DFT results

[r2SCAN] AuY in Cmcm, No. 63: calculated density = 9.977 g/cc, avg. NN distance r_NN = 3.006 Å, lattice parameter a = 3.750 Å, b-axis length = 10.97 Å, lattice parameter c = 4.626 Å, mean distance d_avg of the 2 nearest atoms from the Au site = 3.005 Å
[r2SCAN] Mg2Si2PSb2As in C2, No. 5: calculated density = 3.650 g/cc, avg. NN distance r_NN = 2.443 Å, lattice parameter a = 12.60 Å, b-axis length = 6.182 Å, lattice parameter c = 6.004 Å, β angle of the conventional unit cell = 117.9 deg
[r2SCAN] zincblende BP in F-43m, No. 216, -1.2% uniaxial strain along [001]: calculated density = 3.005 g/cc, avg. NN distance r_NN = 1.957 Å, d_min(B–first shell) = 1.957 Å, distance from B to its farthest first-shell neighbor = 1.957 Å, strain averaged over the two transverse directions = 0.211 % [experiment: unstrained BP (diamond-like, F-43m): density = 2.966 g/cm³]
[r2SCAN] Ca2SbAu in I4/mmm, No. 139: calculated density = 6.314 g/cc, avg. NN distance r_NN = 3.241 Å, mean interatomic distance between antimony and its 8 nearest neighbouring atoms = 3.242 Å
[PBEsol] ZrHf2Te3H6 in Cm, No. 8: calculated density = 8.612 g/cc, avg. NN distance r_NN = 2.224 Å, lattice parameter a = 6.146 Å, b-axis length = 10.64 Å, lattice parameter c = 5.342 Å, β angle of the conventional unit cell = 112.5 deg
[HSE06] NaAgN2O6 in R-3: calculated density = 3.207 g/cc, avg. NN distance r_NN = 1.491 Å, lattice parameter a = 5.168 Å, lattice parameter c = 17.12 Å, mean interatomic distance between sodium and its 6 nearest neighbouring atoms = 2.401 Å, mean interatomic distance between silver and its 6 nearest neighbouring atoms = 2.517 Å
[PBEsol] WDyO4 in Cmmm, No. 65: calculated density = 8.771 g/cc, avg. NN distance r_NN = 1.995 Å, lattice parameter a = 6.866 Å, b-axis length = 6.953 Å, lattice parameter c = 3.254 Å, mean distance d_avg of the 6 nearest atoms from the Dy site = 2.249 Å
[r²SCAN+D3(BJ)] AlInGa2O6 in Cm: calculated density = 5.730 g/cc, avg. NN distance r_NN = 1.872 Å, lattice parameter a = 14.28 Å, b-axis length = 3.115 Å, lattice parameter c = 4.916 Å, β angle of the conventional unit cell = 91.77 deg